First-principles data

| Formula | Case | Functional | Remark | Segregation energy from a substitutional site in bulk CoSi2 (negative if bound) [eV] |
|---|---|---|---|---|
| S on the Co sublattice at the Σ5 (310)[001] symmetric tilt GB of CoSi2 with the fluorite structure | solute swapped for a Co atom 0.2 Å from the plane of the boundary, one per 0.89 nm² of boundary area | r2SCAN | not checked against measurements; the solute has traded sites with a host atom; the solute relaxes over 1 Å off that site | -0.72 |